First-principles data

formula & system & method & remark & result \\
\hline
Si–C bond-breaking reaction of Si(OH)$_3$-CH$_2$Si(OH)$_3$ (a cluster modeling SiC or SiCO) with OH⁻ in water & associative pathway, 3 additional explicit waters, etchant concentration 1 mol/L & PBE0-D3(BJ)/SMD//B3LYP-D4 & this method missed its lab check & Gibbs energy of the reactant complex relative to the separated reactants (25 °C) -15.8 kJ/mol; Gibbs energy of the first transition state relative to the separated reactants (Si-O forms and H transfer, 25 °C) 31.9 kJ/mol; Gibbs energy of the intermediate relative to the separated reactants (adduct, 25 °C) 18.3 kJ/mol; Gibbs energy of the second transition state relative to the separated reactants (Si-C breaks and H transfer, 25 °C) 91.3 kJ/mol; Gibbs energy of the product complex relative to the separated reactants (25 °C) -97.6 kJ/mol \\
cleavage of the Si-N bond in SiH(NH$_2$)$_2$-NHSiH$_3$ (a model cluster for hydrogen-rich silicon nitride or polysilazane) by aqueous H$_3$PO$_4$ & associative pathway, 3 additional explicit waters, etchant concentration 1 mol/L & PBE0-D3(BJ)/SMD//B3LYP-D4 & this method missed its lab check & Gibbs energy of the reactant complex relative to the separated reactants (25 °C) -11.0 kJ/mol; Gibbs energy of the first transition state relative to the separated reactants (Si-O forms, 25 °C) -0.7 kJ/mol; Gibbs energy of the first intermediate relative to the separated reactants (adduct, 25 °C) -37.8 kJ/mol; Gibbs energy of the second transition state relative to the separated reactants (2 H transfers, 25 °C) -28.4 kJ/mol; Gibbs energy of the second intermediate relative to the separated reactants (adduct, 25 °C) -69.9 kJ/mol; Gibbs energy of the third transition state relative to the separated reactants (Si-O forms and H transfer, 25 °C) -45.9 kJ/mol \\